CSi3 (P-4m2, #115) by r²SCAN → Wulff shape elongation 1.03, flatness of the crystal's equilibrium form 1, percentage of total facet area from the dominant form in the equilibrium morphology 95 %, average surface energy of the equilibrium crystal shape 0.777 J/m^2, energy of formation for a particle 5 nanometres in size 0.361 eV atom⁻¹, Wulff crystal sphericity 0.87
Ba4PdO6 (R-3c) by r²SCAN → Wulff shape elongation 1.37, flatness of the crystal's equilibrium form 1, percentage of total facet area from the dominant form in the equilibrium morphology 47 %, average surface energy of the equilibrium crystal shape 0.78 J/m^2, energy of formation for a particle 5 nanometres in size -2.205 eV atom⁻¹, Wulff crystal sphericity 0.92
BTiW (Cmcm, #63) by r²SCAN → Wulff shape elongation 1.04, flatness of the crystal's equilibrium form 1.02, percentage of total facet area from the dominant form in the equilibrium morphology 32.7 %, average surface energy of the equilibrium crystal shape 3.28 J/m^2, energy of formation for a particle 5 nanometres in size -0.293 eV atom⁻¹, Wulff crystal sphericity 0.96
La2NiY (Pnma, #62) by r²SCAN → Wulff shape elongation 1.08, flatness of the crystal's equilibrium form 1, percentage of total facet area from the dominant form in the equilibrium morphology 19 %, average surface energy of the equilibrium crystal shape 0.88 J/m^2, energy of formation for a particle 5 nanometres in size 0.039 eV atom⁻¹, Wulff crystal sphericity 0.97
MgO12Zr6 (R-3, #148) by r2SCAN+rVV10 → Wulff shape elongation 1.03, flatness of the crystal's equilibrium form 1, average surface energy of the equilibrium crystal shape 1.34 J/m^2, energy of formation for a particle 5 nanometres in size -3.438 eV atom⁻¹, Wulff crystal sphericity 0.91
Mn2Fe3Ga3 (Pmmm) by r²SCAN → Wulff shape elongation 1.08, flatness of the crystal's equilibrium form 1.18, average surface energy of the equilibrium crystal shape 1.52 J/m^2, energy of formation for a particle 5 nanometres in size 0.026 eV atom⁻¹, Wulff crystal sphericity 0.92
double perovskite Ba2YSbO6 (Fm-3m) by r²SCAN → Wulff shape elongation 1, flatness of the crystal's equilibrium form 1, average surface energy of the equilibrium crystal shape 1.28 J/m^2, energy of formation for a particle 5 nanometres in size -2.797 eV atom⁻¹, Wulff crystal sphericity 0.922
CrCuO3SSr2 (P4/nmm, #129) by r2SCAN+rVV10 → Wulff shape elongation 1, flatness of the crystal's equilibrium form 1.22, average surface energy of the equilibrium crystal shape 1.08 J/m^2, energy of formation for a particle 5 nanometres in size -2.214 eV atom⁻¹
aluminium orthophosphate (I-4, #82) by r²SCAN → Wulff shape elongation 1.17, flatness of the crystal's equilibrium form 1, percentage of total facet area from the dominant form in the equilibrium morphology 34 %, average surface energy of the equilibrium crystal shape 1.30 J/m^2, energy of formation for a particle 5 nanometres in size -2.694 eV atom⁻¹, Wulff crystal sphericity 0.943
Li2O3Ta (Immm, #71) by r²SCAN → Wulff shape elongation 1.31, flatness of the crystal's equilibrium form 1.035, percentage of total facet area from the dominant form in the equilibrium morphology 32 %, average surface energy of the equilibrium crystal shape 1.09 J/m^2, energy of formation for a particle 5 nanometres in size -2.486 eV atom⁻¹, Wulff crystal sphericity 0.89
SiY2 (Cmcm, #63) by r²SCAN → Wulff shape elongation 1.23, flatness of the crystal's equilibrium form 1.04, percentage of total facet area from the dominant form in the equilibrium morphology 24 %, average surface energy of the equilibrium crystal shape 1.14 J/m^2, energy of formation for a particle 5 nanometres in size -0.381 eV atom⁻¹, Wulff crystal sphericity 0.94
HfNTi4 (C2/c, #15) by r²SCAN → Wulff shape elongation 1.07, flatness of the crystal's equilibrium form 1.007, percentage of total facet area from the dominant form in the equilibrium morphology 14 %, average surface energy of the equilibrium crystal shape 2.25 J/m^2, energy of formation for a particle 5 nanometres in size -0.420 eV atom⁻¹, Wulff crystal sphericity 0.97
monoclinic AlGaO3 by r2SCAN+rVV10 (remark: with most of the surface rearranged) → Wulff shape elongation 1.14, flatness of the crystal's equilibrium form 1.23, percentage of total facet area from the dominant form in the equilibrium morphology 49 %, average surface energy of the equilibrium crystal shape 1.24 J/m^2, energy of formation for a particle 5 nanometres in size -2.643 eV atom⁻¹, Wulff crystal sphericity 0.83
ThNi2Zn3 (P6/mmm) by r²SCAN → Wulff shape elongation 1.14, flatness of the crystal's equilibrium form 1, percentage of total facet area from the dominant form in the equilibrium morphology 33 %, average surface energy of the equilibrium crystal shape 1.486 J/m^2, energy of formation for a particle 5 nanometres in size -0.213 eV atom⁻¹, Wulff crystal sphericity 0.97
OSn3Zr5 (P6_3/mcm, #193) by r²SCAN → Wulff shape elongation 1, flatness of the crystal's equilibrium form 1.204, percentage of total facet area from the dominant form in the equilibrium morphology 42 %, average surface energy of the equilibrium crystal shape 1.50 J/m^2, energy of formation for a particle 5 nanometres in size -0.914 eV atom⁻¹, Wulff crystal sphericity 0.97
Mo6SrTe6 (P-6, #174) by r²SCAN → Wulff shape elongation 3.99, flatness of the crystal's equilibrium form 1, average surface energy of the equilibrium crystal shape 0.31 J/m^2, energy of formation for a particle 5 nanometres in size -0.469 eV atom⁻¹, Wulff crystal sphericity 0.78